Computed values

Compound & Case & Method & Remark & Result \\
\hline
amorphous In-Ga mixed oxide with a molar In-to-Ga ratio of 2:1 & In atom (with a share of the trapped electrons; neighbours O at 2.10, 2.24 and 2.28 Å; nearest metal Ga at 2.63 Å; 2.55 Å from the defect) at interstitial H (charge -1; as a hydroxyl; nearest metals In at 2.6 Å, In at 2.6 Å, In at 2.6 Å, Ga at 2.8 Å and In at 2.9 Å) & HSE06 ΔSCF on r2SCAN geometries & not checked against measurements; a learned potential made the glass; it may ionize in a larger cell; metals trap two of the electrons, and in HSE06 such forms are almost never as stable as charge +1; without the cell's charged background, about 0.2 eV higher per unit of positive charge & In 3d binding energy relative to the average for indium in the defect-free film -0.28 eV \\
amorphous In2O3 & In atom (with a share of the trapped electrons; neighbours O at 2.09, 2.27, 2.30 and 2.61 Å; nearest metal In at 2.80 Å; 1.85 Å from the defect) at an O vacancy (charge 0; the missing O was bonded to 3 In; nearest metals In at 1.9 Å, In at 2.0 Å, In at 2.3 Å, In at 2.5 Å and In at 3.4 Å) & LAK ΔSCF on r2SCAN geometries & not checked against measurements; a learned potential made the glass; it may ionize in a larger cell; includes a lasting rearrangement of the glass & In 3d binding energy relative to the average for indium in the defect-free film -0.05 eV \\
amorphous Al$_2$O$_3$/amorphous InGaZnO$_4$ heterostructure & In atom (bonded to 5 O at 2.04 to 2.32 Å; 3.2 Å from the defect's centre; 0.9 Å into the amorphous InGaZnO4 from the interface) at an O vacancy with added N (charge +4; spin moment 1 μB; 3.4 Å into the amorphous InGaZnO4 from the interface) in a stack & HSE06 ΔSCF & atoms' shifts narrowly missed their lab check; one small model of the interface; the mean of any spin-split line; includes a wider rearrangement of the stack; an unsure alignment; atoms move off their sites; the defect has rebonded away from its first site & In 3d core-level shift relative to the same atom in the defect-free structure 0.64 eV \\
indium phosphide InP & point defect Ti$_\text{In}$, charge +1, atom: In with 4 P at 2.55 to 2.61 Å, 4.2 Å from the defect & r2SCAN ΔSCF & such values missed their lab check, which had only other elements; one k-point can split like atoms by about 0.3 eV & In 3d core-level binding energy shift from the defect-free crystal 0.27 eV; initial-state In 3d binding-energy shift with respect to the pristine crystal 0.29 eV; final-state relaxation contribution to the In 3d BE shift from the perfect-lattice value -0.02 eV \\
SiO$_2$ on InGaZnO$_4$ (both amorphous, model 2) & In atom (bonded to 4 O at 2.03 to 2.22 Å; 2.9 Å from the defect's centre; 5.7 Å into the amorphous InGaZnO4 from the other interface) at an O vacancy with added Cl (charge +1; 6.4 Å into the amorphous InGaZnO4 from the interface) in a stack & HSE06 ΔSCF & atoms' shifts narrowly missed their lab check; one small model of the interface; includes a wider rearrangement of the stack & In 3d core-level shift relative to the same atom in the defect-free structure -0.15 eV \\
amorphous In-Ga mixed oxide with a molar In-to-Ga ratio of 1:2 & In atom (with a share of the trapped electrons; neighbours O at 2.22, 2.24, 2.25 and 2.31 Å; nearest metal Ga at 2.75 Å; 1.69 Å from the defect) at an O vacancy holding one H (charge -1; as H on metal; the missing O was bonded to 1 In and 2 Ga; nearest metals Ga at 1.6 Å, In at 1.7 Å, Ga at 2.1 Å, Ga at 3.2 Å and Ga at 3.8 Å) & r2SCAN ΔSCF & not checked against measurements; a learned potential made the glass; metals trap two of the electrons, and in HSE06 such forms are almost never as stable as charge +1; without the cell's charged background, about 0.2 eV higher per unit of positive charge & In 3d binding energy relative to the average for indium in the defect-free film -0.36 eV \\
a-In–Ga–Zn–O with cation ratio In:Ga:Zn = 3:1:1 & In atom (neighbours O at 2.10, 2.17, 2.18, 2.18 and 2.26 Å; nearest metal In at 3.27 Å), undefected host, quenched structure no. 8 & r2SCAN ΔSCF & not checked against measurements; a learned potential made the glass & In 3d binding energy relative to the average for indium in the defect-free film 0.43 eV \\
a-In–Ga–Zn–O with cation ratio In:Ga:Zn = 2:3:1 & In atom (with a share of the trapped electrons; neighbours O at 2.17, 2.21, 2.22, 2.23 and 2.30 Å; nearest metal Ga at 2.84 Å; 1.88 Å from the defect) at an O vacancy (charge 0; the missing O was bonded to 1 In and 2 Ga; nearest metals Ga at 1.5 Å, In at 1.9 Å, Ga at 2.4 Å, Ga at 3.3 Å and Ga at 3.7 Å) & HSE06 ΔSCF on r2SCAN geometries & not checked against measurements; a learned potential made the glass & In 3d binding energy relative to the average for indium in the defect-free film -0.49 eV \\
amorphous In-Ga-Zn oxide (In:Ga:Zn = 5:1:3) & In atom (with a share of the trapped electrons; neighbours O at 2.14, 2.17, 2.23 and 2.30 Å; nearest metal In at 2.92 Å; 1.81 Å from the defect) at an O vacancy holding one H (charge -1; as H on metal; the missing O was bonded to 4 In; nearest metals In at 1.8 Å, In at 1.9 Å, In at 2.1 Å, In at 2.8 Å and Ga at 3.7 Å) & HSE06 ΔSCF on r2SCAN geometries & not checked against measurements; a learned potential made the glass; it may ionize in a larger cell; metals trap two of the electrons, and in HSE06 such forms are almost never as stable as charge +1; without the cell's charged background, about 0.2 eV higher per unit of positive charge & In 3d binding energy relative to the average for indium in the defect-free film -0.56 eV \\
amorphous In-Zn mixed oxide with a molar In-to-Zn ratio of 2:1 & In atom (neighbours O at 2.15, 2.19, 2.20 and 2.20 Å; H at 1.74 Å; nearest metal Zn at 3.08 Å; 1.74 Å from the defect) at an O vacancy with one H 3.7 Å away (charge -1; as H on metal; the missing O was bonded to 1 In and 2 Zn; the metals nearest to the vacant site are Zn at 1.7 Å, In at 1.8 Å, Zn at 1.8 Å, Zn at 3.0 Å and In at 3.4 Å) & r2SCAN ΔSCF & not checked against measurements; a learned potential made the glass; it may ionize in a larger cell; metals trap two of the electrons, and in HSE06 such forms are almost never as stable as charge +1; without the cell's charged background, about 0.2 eV higher per unit of positive charge & In 3d binding energy relative to the average for indium in the defect-free film 0.06 eV \\
a-In–Ga–Zn–O with cation ratio In:Ga:Zn = 5:1:6 & In atom (with a share of the trapped electrons; neighbours O at 2.05, 2.18 and 2.21 Å; nearest metal In at 2.90 Å; 2.69 Å from the defect) at an O vacancy holding one H (charge -1; as H on metal; the missing O was bonded to 1 In and 2 Zn; nearest metals Zn at 1.9 Å, Zn at 2.0 Å, In at 2.4 Å, In at 2.7 Å and Zn at 2.8 Å) & LAK ΔSCF on r2SCAN geometries & not checked against measurements; a learned potential made the glass; metals trap two of the electrons, and in HSE06 such forms are almost never as stable as charge +1; without the cell's charged background, about 0.2 eV higher per unit of positive charge & In 3d binding energy relative to the average for indium in the defect-free film 0.19 eV \\
amorphous In-Zn mixed oxide with a molar In-to-Zn ratio of 1:1 & In atom (with a share of the trapped electrons; neighbours O at 2.11, 2.14, 2.26 and 2.46 Å; nearest metal In at 2.83 Å; 1.69 Å from the defect) at an O vacancy with one H 4.6 Å away (charge -1; as H on metal; the missing O was bonded to 3 In and 1 Zn; the metals nearest to the vacant site are In at 1.7 Å, In at 2.3 Å, In at 2.5 Å, In at 2.5 Å and Zn at 3.5 Å) & r2SCAN ΔSCF & not checked against measurements; a learned potential made the glass; it may ionize in a larger cell; metals trap two of the electrons, and in HSE06 such forms are almost never as stable as charge +1; without the cell's charged background, about 0.2 eV higher per unit of positive charge & In 3d binding energy relative to the average for indium in the defect-free film -0.57 eV \\
amorphous In-Ga-Zn oxide (In:Ga:Zn = 4:1:1) & In atom (with a share of the trapped electrons; neighbours O at 2.07, 2.22, 2.26 and 2.28 Å; nearest metal In at 2.83 Å; 1.9 Å from the defect) at an O vacancy holding one H (charge -1; as H on metal; the missing O was bonded to 3 In and 1 Zn; nearest metals In at 1.9 Å, Zn at 2.2 Å, In at 2.3 Å, In at 2.5 Å and Ga at 3.2 Å) & LAK ΔSCF on r2SCAN geometries & not checked against measurements; a learned potential made the glass; it may ionize in a larger cell; metals trap two of the electrons, and in HSE06 such forms are almost never as stable as charge +1; without the cell's charged background, about 0.2 eV higher per unit of positive charge & In 3d binding energy relative to the average for indium in the defect-free film -0.77 eV \\
amorphous In-Zn mixed oxide with a molar In-to-Zn ratio of 5:1 & In atom (with a share of the trapped electrons; neighbours O at 2.06, 2.14 and 2.21 Å; nearest metal In at 2.94 Å; 1.52 Å from the defect) at an O vacancy with one H 2.8 Å away (charge -1; as H on metal; the missing O was bonded to 3 In; the metals nearest to the vacant site are In at 1.5 Å, In at 1.9 Å, In at 2.3 Å, In at 2.8 Å and In at 3.4 Å) & LAK ΔSCF on r2SCAN geometries & not checked against measurements; a learned potential made the glass; metals trap two of the electrons, and in HSE06 such forms are almost never as stable as charge +1; without the cell's charged background, about 0.2 eV higher per unit of positive charge & In 3d binding energy relative to the average for indium in the defect-free film 0.15 eV \\
amorphous HfO$_2$/amorphous In$_3$GaZn$_2$O$_8$ heterostructure & In atom (bonded to 5 O at 2.05 to 2.32 Å and 1 H at 2.13 Å; bonded to the added H; 3.3 Å into the amorphous In3GaZn2O8 from the interface) at an O vacancy with added 2 H (charge +2; 1.3 Å into the amorphous In3GaZn2O8 from the interface) in a stack & r2SCAN ΔSCF on HSE06 geometries & atoms' shifts narrowly missed their lab check; one small model of the interface & In 3d CLS vs. mean BE inside defect-free a-In$_3$GaZn$_2$O$_8$ 0.52 eV \\
amorphous In-Zn mixed oxide with a molar In-to-Zn ratio of 1:2 & In atom (with a share of the trapped electrons; neighbours O at 2.14, 2.15 and 2.20 Å; nearest metal Zn at 2.58 Å; 1.81 Å from the defect) at an O vacancy (charge 0; the missing O was bonded to 2 In and 2 Zn; nearest metals In at 1.8 Å, Zn at 1.8 Å, Zn at 2.5 Å, In at 2.7 Å and Zn at 3.1 Å) & r2SCAN ΔSCF & not checked against measurements; a learned potential made the glass & In 3d binding energy relative to the average for indium in the defect-free film -0.25 eV \\